[r²SCAN] (110) cubic SrAuBi surface in F-43m, No. 216, 12.5 Å film: γ_surf = 0.6 J m-2
[PET-MAD-S 1.6 (machine-learned potential)] (11-20) rhombohedral Pt2AgB surface in R3m, No. 160, 6.0 Å film: γ_surf = 1.3 J m-2
[WC] (100) tetragonal CoIn5 surface in I4/mcm, No. 140, 10.4 Å film (remark: doubtful: it includes the strain energy of another functional's geometry): γ_surf = 0.7 J m-2
[HSE06] (100) tetragonal Pt2CuAl surface in I4/mmm, No. 139, 4.0 Å film (remark: doubtful: it includes the strain energy of another functional's geometry): γ_surf = 1.9 J m-2
[MACE-MPA-0 (machine-learned potential)] (001) orthorhombic CaZnO2 surface in Pnma, No. 62, 10.7 Å film: γ_surf = 1.1 J m-2
[PET-OMat-S (machine-learned potential)] KFe2Se3 in Cmcm, (110) surface, 6.9 Å film: γ_surf = 0.1 J m-2
[MACE-MPA-0 (machine-learned potential)] (100) tetragonal MoRu4Al3 surface in I4/mmm, No. 139, 8.5 Å film: γ_surf = 2.4 J m-2
[PBEsol] (100) monoclinic RuCoNi surface in C2/m, No. 12, 10.5 Å film: γ_surf = 2.7 J m-2